Relaxed structures from a DFT study of these cases, among others:
- the reaction OH(surface) + HF(g) → F(surface) + H2O(g) on Si0.5Ge0.5(100), with OH on each dimer's Si and H on its Ge, on alternate sides of the row, after replacing 0.8 OH per nm² by F
- the reaction OH(surface) + 1/2 F2(g) → F(surface) + 1/2 O2(g) + 1/2 H2(g) on Si0.5Ge0.5(100), with OH on each dimer's Si and H on its Ge, on alternate sides of the row, after replacing 0.8 OH per nm² by F
- the removal of one surface atom as SiF(g) on Si0.5Ge0.5(100), with OH on each dimer's Si and H on its Ge, on alternate sides of the row, after replacing 0.8 OH per nm² by F
- the removal of one surface atom as Si(g) on Si0.5Ge0.5(100), with OH on each dimer's Si and H on its Ge, on alternate sides of the row
- the removal of one surface atom as GeH(g) on Si0.5Ge0.5(100), with OH on each dimer's Si and H on its Ge, on alternate sides of the row
- the reaction OH(surface) + HF(g) → F(surface) + H2O(g) on Si0.5Ge0.5(100), with OH on each dimer's Si and H on its Ge, on alternate sides of the row, after replacing 1.6 OH per nm² by F
- the reaction OH(surface) + 1/2 F2(g) → F(surface) + 1/2 O2(g) + 1/2 H2(g) on Si0.5Ge0.5(100), with OH on each dimer's Si and H on its Ge, on alternate sides of the row, after replacing 1.6 OH per nm² by F
- the removal of one surface atom as SiF(g) on Si0.5Ge0.5(100), with OH on each dimer's Si and H on its Ge, on alternate sides of the row, after replacing 1.6 OH per nm² by F

They can include metastable forms and reference structures, such as a clean host or a free molecule. Learned potentials proposed many of the starting structures, and made any amorphous part.

The surface at one coverage (FGe28H23O3Si28), relaxed in r2SCAN+rVV10 with the first 32 atoms held:
83
Lattice="11.0667 0 0 0 11.0667 0 0 0 31" pbc="T T F"
H 3.598 0.842 2.015
H 9.121 0.841 2.006
H 4.704 1.916 2.021
H 10.257 1.954 2.036
H 0.807 3.582 2.037
H 6.372 3.599 2.016
H 1.93 4.685 2.029
H 7.483 4.721 2.046
H 9.133 6.326 2.044
H 3.584 6.371 2
H 4.724 7.489 2.036
H 10.237 7.505 2.044
H 0.831 9.102 2.049
H 6.342 9.119 2.042
H 1.928 10.234 2.016
H 7.467 10.225 2.018
Ge 2.767 0 2.959
Ge 8.3 0 2.959
Si 0 2.767 2.959
Ge 5.533 2.767 2.959
Ge 2.767 5.533 2.959
Si 8.3 5.533 2.959
Si 0 8.3 2.959
Si 5.533 8.3 2.959
Si 1.383 1.383 4.343
Ge 6.917 1.383 4.343
Si 4.15 4.15 4.343
Ge 9.683 4.15 4.343
Si 1.383 6.917 4.343
Si 6.917 6.917 4.343
Ge 4.15 9.683 4.343
Ge 9.683 9.683 4.343
Si 2.723 2.808 5.674
Si 0.046 5.516 5.703
Ge 5.538 5.53 5.722
Ge 2.755 8.277 5.742
Si 8.257 8.305 5.688
Si 5.547 11.05 5.715
Ge 0.001 0.042 5.762
Ge 8.334 2.738 5.787
Ge 4.115 1.387 6.989
Ge 9.662 6.905 6.991
Si 1.364 4.13 7.129
Si 6.938 4.159 7.065
Si 1.399 9.697 7.061
Si 9.715 1.394 7.227
Ge 4.166 6.918 7.217
Ge 6.906 9.67 7.166
Ge 5.538 2.772 8.374
Si 8.283 5.541 8.366
Ge 11.055 8.323 8.374
Si 2.77 11.055 8.363
Si 0.034 2.765 8.571
Ge 2.725 5.495 8.604
Si 5.539 8.309 8.634
Ge 8.34 11.058 8.635
Si 1.451 1.296 9.819
Si 6.99 6.853 9.845
Si 4.082 9.763 9.841
Ge 6.825 1.421 9.944
Ge 4.212 4.083 9.944
Ge 9.647 4.236 9.859
Ge 1.292 6.976 9.936
Si 9.78 9.616 9.92
Si 4.984 0.439 11.128
Ge 3.254 2.18 11.137
Si 6.071 5.067 11.089
Ge 8.797 7.79 11.127
Ge 2.265 8.873 11.123
Si 0.515 10.607 11.086
Ge 7.785 3.314 11.152
Si 10.52 6.058 11.158
O 0.181 0.107 12.61
H 2.826 2.531 12.573
H 8.171 2.992 12.606
F 5.698 5.5 12.598
H 8.374 8.155 12.558
H 2.665 8.534 12.567
O 5.319 10.951 12.652
O 10.806 5.707 12.75
H 0.362 5.003 12.947
H 5.622 0.526 13.299
H 10.939 10.533 13.255

The surface at one coverage (F2Ge28H22O2Si28), relaxed in r2SCAN+rVV10 with the first 32 atoms held:
82
Lattice="11.0667 0 0 0 11.0667 0 0 0 31" pbc="T T F"
H 3.598 0.842 2.015
H 9.121 0.841 2.006
H 4.704 1.916 2.021
H 10.257 1.954 2.036
H 0.807 3.582 2.037
H 6.372 3.599 2.016
H 1.93 4.685 2.029
H 7.483 4.721 2.046
H 9.133 6.326 2.044
H 3.584 6.371 2
H 4.724 7.489 2.036
H 10.237 7.505 2.044
H 0.831 9.102 2.049
H 6.342 9.119 2.042
H 1.928 10.234 2.016
H 7.467 10.225 2.018
Ge 2.767 0 2.959
Ge 8.3 0 2.959
Si 0 2.767 2.959
Ge 5.533 2.767 2.959
Ge 2.767 5.533 2.959
Si 8.3 5.533 2.959
Si 0 8.3 2.959
Si 5.533 8.3 2.959
Si 1.383 1.383 4.343
Ge 6.917 1.383 4.343
Si 4.15 4.15 4.343
Ge 9.683 4.15 4.343
Si 1.383 6.917 4.343
Si 6.917 6.917 4.343
Ge 4.15 9.683 4.343
Ge 9.683 9.683 4.343
Si 2.723 2.809 5.675
Si 0.047 5.517 5.702
Ge 5.537 5.529 5.72
Ge 2.755 8.275 5.741
Si 8.257 8.306 5.688
Si 5.546 11.052 5.714
Ge 0.001 0.041 5.76
Ge 8.334 2.738 5.786
Ge 4.117 1.389 6.988
Ge 9.662 6.904 6.988
Si 1.365 4.133 7.129
Si 6.936 4.158 7.063
Si 1.399 9.697 7.058
Si 9.718 1.395 7.224
Ge 4.167 6.915 7.215
Ge 6.904 9.672 7.164
Ge 5.535 2.776 8.377
Si 8.283 5.541 8.358
Ge 11.053 8.325 8.372
Si 2.769 11.056 8.356
Si 0.037 2.765 8.566
Ge 2.73 5.493 8.608
Si 5.54 8.306 8.628
Ge 8.34 11.062 8.63
Si 1.449 1.291 9.811
Ge 9.635 4.224 9.848
Si 6.983 6.842 9.833
Si 4.082 9.759 9.829
Ge 6.845 1.44 9.943
Ge 1.307 6.99 9.932
Si 9.77 9.615 9.914
Ge 4.218 4.086 9.953
Si 4.985 0.462 11.078
Ge 3.246 2.182 11.135
Si 6.046 5.094 11.123
Si 10.519 6.059 11.099
Ge 8.787 7.788 11.113
Ge 2.262 8.893 11.128
Si 0.487 10.607 11.081
Ge 7.773 3.338 11.165
F 5.347 0.016 12.585
H 2.83 2.495 12.583
H 8.187 2.994 12.604
O 5.551 5.532 12.639
F 10.864 5.633 12.614
H 8.374 8.132 12.553
H 2.667 8.547 12.569
O 11.054 11.041 12.598
H 0.605 0.463 13.149
H 6.152 6.06 13.172

The surface at one coverage (F3Ge28H21OSi28), relaxed in r2SCAN+rVV10 with the first 32 atoms held:
81
Lattice="11.0667 0 0 0 11.0667 0 0 0 31" pbc="T T F"
H 3.598 0.842 2.015
H 9.121 0.841 2.006
H 4.704 1.916 2.021
H 10.257 1.954 2.036
H 0.807 3.582 2.037
H 6.372 3.599 2.016
H 1.93 4.685 2.029
H 7.483 4.721 2.046
H 9.133 6.326 2.044
H 3.584 6.371 2
H 4.724 7.489 2.036
H 10.237 7.505 2.044
H 0.831 9.102 2.049
H 6.342 9.119 2.042
H 1.928 10.234 2.016
H 7.467 10.225 2.018
Ge 2.767 0 2.959
Ge 8.3 0 2.959
Si 0 2.767 2.959
Ge 5.533 2.767 2.959
Ge 2.767 5.533 2.959
Si 8.3 5.533 2.959
Si 0 8.3 2.959
Si 5.533 8.3 2.959
Si 1.383 1.383 4.343
Ge 6.917 1.383 4.343
Si 4.15 4.15 4.343
Ge 9.683 4.15 4.343
Si 1.383 6.917 4.343
Si 6.917 6.917 4.343
Ge 4.15 9.683 4.343
Ge 9.683 9.683 4.343
Si 2.723 2.808 5.675
Si 0.047 5.516 5.703
Ge 5.538 5.529 5.721
Ge 2.756 8.276 5.742
Si 8.256 8.305 5.688
Si 5.546 11.051 5.715
Ge 0.002 0.041 5.761
Ge 8.335 2.739 5.787
Ge 4.115 1.388 6.99
Ge 9.662 6.904 6.99
Si 1.365 4.131 7.131
Si 6.936 4.159 7.065
Si 1.4 9.698 7.061
Si 9.719 1.395 7.226
Ge 4.166 6.915 7.218
Ge 6.904 9.671 7.166
Ge 5.535 2.776 8.376
Si 8.28 5.542 8.365
Ge 11.054 8.323 8.374
Si 2.769 11.056 8.364
Si 0.038 2.764 8.572
Ge 2.73 5.49 8.61
Si 5.537 8.307 8.633
Ge 8.339 11.062 8.631
Si 1.458 1.3 9.825
Si 6.987 6.852 9.845
Si 4.084 9.765 9.839
Ge 6.828 1.426 9.94
Ge 9.64 4.228 9.854
Ge 1.303 6.984 9.935
Si 9.765 9.61 9.916
Ge 4.209 4.076 9.957
Si 5 0.431 11.128
Si 6.069 5.069 11.093
Si 10.521 6.058 11.116
Ge 8.789 7.788 11.132
Ge 2.275 8.874 11.135
Si 0.514 10.585 11.054
Ge 3.263 2.169 11.156
Ge 7.782 3.316 11.157
H 2.831 2.518 12.587
H 8.177 2.991 12.606
F 5.705 5.508 12.599
F 10.88 5.629 12.624
H 8.376 8.146 12.564
H 2.661 8.537 12.579
O 5.362 10.912 12.631
F 0.134 11.034 12.555
H 5.753 0.446 13.272

The surface at one coverage (F4Ge28H20Si28), relaxed in r2SCAN+rVV10 with the first 32 atoms held:
80
Lattice="11.0667 0 0 0 11.0667 0 0 0 31" pbc="T T F"
H 3.598 0.842 2.015
H 9.121 0.841 2.006
H 4.704 1.916 2.021
H 10.257 1.954 2.036
H 0.807 3.582 2.037
H 6.372 3.599 2.016
H 1.93 4.685 2.029
H 7.483 4.721 2.046
H 9.133 6.326 2.044
H 3.584 6.371 2
H 4.724 7.489 2.036
H 10.237 7.505 2.044
H 0.831 9.102 2.049
H 6.342 9.119 2.042
H 1.928 10.234 2.016
H 7.467 10.225 2.018
Ge 2.767 0 2.959
Ge 8.3 0 2.959
Si 0 2.767 2.959
Ge 5.533 2.767 2.959
Ge 2.767 5.533 2.959
Si 8.3 5.533 2.959
Si 0 8.3 2.959
Si 5.533 8.3 2.959
Si 1.383 1.383 4.343
Ge 6.917 1.383 4.343
Si 4.15 4.15 4.343
Ge 9.683 4.15 4.343
Si 1.383 6.917 4.343
Si 6.917 6.917 4.343
Ge 4.15 9.683 4.343
Ge 9.683 9.683 4.343
Si 2.723 2.808 5.675
Si 0.047 5.516 5.703
Ge 5.538 5.529 5.721
Ge 2.756 8.276 5.742
Si 8.257 8.305 5.688
Si 5.546 11.051 5.715
Ge 0.001 0.042 5.761
Ge 8.334 2.739 5.787
Ge 4.116 1.389 6.99
Ge 9.662 6.904 6.99
Si 1.365 4.131 7.131
Si 6.937 4.159 7.064
Si 1.399 9.698 7.06
Si 9.718 1.395 7.226
Ge 4.166 6.915 7.217
Ge 6.904 9.671 7.165
Ge 5.537 2.776 8.377
Si 8.282 5.542 8.364
Ge 11.055 8.324 8.374
Si 2.769 11.057 8.363
Si 0.036 2.765 8.572
Ge 2.73 5.49 8.609
Si 5.538 8.305 8.631
Ge 8.34 11.06 8.631
Si 1.455 1.3 9.821
Si 6.988 6.851 9.844
Si 4.084 9.761 9.836
Ge 6.841 1.435 9.942
Ge 9.637 4.227 9.855
Ge 1.303 6.983 9.934
Si 9.765 9.608 9.917
Ge 4.212 4.079 9.956
Si 4.989 0.46 11.094
Si 6.07 5.072 11.097
Si 10.522 6.057 11.116
Ge 8.79 7.787 11.132
Ge 2.272 8.875 11.133
Si 0.512 10.587 11.054
Ge 3.249 2.18 11.155
Ge 7.784 3.32 11.17
F 5.369 0.009 12.591
H 2.832 2.512 12.592
H 8.184 2.989 12.612
F 5.699 5.526 12.595
F 10.884 5.626 12.622
H 8.376 8.145 12.563
H 2.663 8.542 12.577
F 0.137 11.038 12.553
